Calculated properties

With DFT (r2SCAN), we obtain for VCr5Ir6 (space group Immm, orthorhombic) (remark: metallic, and in good metals electrons carry most of the heat) a ratio of bulk to shear moduli (K/G) of 1.78, a vl of 5.31 km s⁻¹, a shear wave velocity of 3.01 km s⁻¹, a mean sound velocity vm of 3.35 km s⁻¹, a characteristic Debye temperature Θ of 417 K and a glass limit of κ_lat of 1.1 W m⁻¹ K⁻¹.

With DFT (r2SCAN), we obtain for AgBi6O4(AsO4)4 (space group P-1, triclinic) a Js of 0.026 T.

Calculations on Tb3CuSiSe7 (space group P63, hexagonal) with DFT (r2SCAN) yield a 11 component of the elastic stiffness tensor in Voigt notation of 113 GPa, a 12 component of the elastic stiffness tensor in Voigt notation of 38.2 GPa, a 13 component of the elastic stiffness tensor in Voigt notation of 47.3 GPa, a 33 component of the elastic stiffness tensor in Voigt notation of 73.4 GPa and a 44 component of the elastic stiffness tensor in Voigt notation of 33.1 GPa.

With DFT (r2SCAN), we obtain for La5Zn2Ga5 (space group C2/m) a ħω_p (intraband, unscreened) of 2.45 eV, a smallest eigenvalue of the unscreened plasma frequency tensor of 2.10 eV, a first (lowest) plasmon energy of 12.59 eV, a plasmonic FOM (−Re ε/Im ε) at 633 nm of 0.01, an opaque-surface solar absorptance α_sol of 42 % and a luminous transmittance of a 10 nm thick film of 25 %.